DFT results

With DFT-r2SCAN, we obtain for the rhombohedral Fe3O8(10-14) surface (space group R-3m, #166) a surface energy of 0.47 J/m².

With DFT-r2SCAN, we obtain for rhombohedral Nb2CaCN2 (space group R-3m, #166) a formation energy of -1.09 eV per atom.

With DFT-r2SCAN, we obtain for HfZr2TiPt4 (space group Cm) a bulk modulus of 181 GPa.

Calculations on orthorhombic hafnium titanate (space group P212121, #19) with DFT-r2SCAN (remark: without LO-TO splitting) yield a highest zone-center phonon frequency of 830 cm⁻¹.

Calculations on rhombohedral SnYS2 (space group R-3m, #166) with r2SCAN+rVV10 yield a shear modulus of 17 GPa and a Young's modulus of 45 GPa.

Calculations on monoclinic As2SeS2 (space group C2/c, #15) with DD-r2SCANH with spin-orbit coupling yield an excess of the least direct gap over the band gap by DD-r2SCANH of 0.00 eV.

With DFT-r2SCAN, we obtain for yttrium hafnate pyrochlore a shear modulus of 103 GPa and a Young's modulus of 260 GPa.

With DFT-HSE06, we obtain for monoclinic BiZn(OH)Te2·5H2O (space group Cm, #8) a computed band gap of 1.59 eV.

With DFT-r2SCAN, we obtain for cubic scandia a computed least direct gap of 4.44 eV. Experimentally, it has a band gap of 6.0 eV (cubic).

Calculations on hexagonal Os3Nb2Zr3 (space group P63/mcm, #193) with DFT-PBEsol yield a density of 11.95 g/cm³ and a states at Fermi level of 0.86 per eV per atom.

Calculations on 3R-molybdenum disulphide (space group R3m, #160) with DFT-HSE06 yield a computed band gap of 1.42 eV.

Calculations on the orthorhombic zinc tantalate(010) surface (space group Pbcn, #60) with DFT-r2SCAN yield a surface energy of 1.28 J/m².

With r2SCAN+rVV10, we obtain for the hexagonal SnCuTi(0001) surface (space group P63mc, #186) a surface energy of 1.57 J/m².

With DFT-r2SCAN, we obtain for the (100) surface of Mg2Ti3O8 (space group P1) a surface energy of 1.39 J/m².

Calculations on rhombohedral KP3 (space group R3, #146) with DFT-HSE06 yield a computed least direct gap of 2.42 eV.

Calculations on hexagonal Mo3Hf2Si (space group P63/mmc, #194) with DFT-r2SCAN yield a net magnetic moment of 0.00 μB per atom.

Calculations on Ca5MgZn8O2N8 (space group P63mc) with DFT-r2SCAN yield a volume of 12.4 Å³ per atom.

With DFT-HSE06, we obtain for rock-salt GeS (space group Fm-3m) a formation energy of -0.13 eV per atom. In the lab, GeS (Pnma) shows a formation enthalpy of -69 kJ/mol (298 K).

Calculations on hexagonal ditungsten nitride (space group P63/mmc, #194) with DFT-r2SCAN yield a shear modulus of 141 GPa and a Young's modulus of 376 GPa. In the lab, W2N (fcc, Fm-3m) shows a Young's modulus of 295 GPa (film, 298 K, nanoindentation).

With DFT-r2SCAN, we obtain for the (10-11) surface of Zr3RhIr2In3 (space group P-62m) a surface energy of 1.64 J/m².

With r2SCAN's bands fitted to HSE06's (with spin-orbit coupling), we obtain for zinc-blende magnesium telluride (temperature: 600, bands: hse06, carriers: electrons, doping: 19) a band gap of the bands used, in HSE06 with spin-orbit coupling of 2.99 eV.

Calculations on monoclinic Sr3C4N2 (space group P21/c, #14) (temperature: 300) with Boltzmann equation in PET-MAD, on a structure that the potential relaxed and DFT didn't yield a mean lattice thermal conductivity at 300 K by the Boltzmann equation in a learned potential of 1.70 W/(m K), a lattice thermal conductivity in its best direction at 300 K by the Boltzmann equation in a learned potential of 2.05 W/(m K), a lattice thermal conductivity in its worst direction at 300 K by the Boltzmann equation in a learned potential of 1.46 W/(m K), a ratio of the best direction's lattice thermal conductivity to the worst's at 300 K by the Boltzmann equation in a learned potential of 1.41, a mean lattice thermal conductivity with one isotope of each element at 300 K by the Boltzmann equation in a learned potential of 1.70 W/(m K) and a mean width of the phonons, as a share of their frequency, at 300 K by the Boltzmann equation in a learned potential of 4.66 %.

Calculations on tetragonal PtCo (space group I41/amd, #141) with DFT-r2SCAN yield a bulk modulus of 231 GPa.

With r2SCANh, we obtain for tetragonal CdSb2 (space group P41212, #92) a computed band gap of 1.27 eV.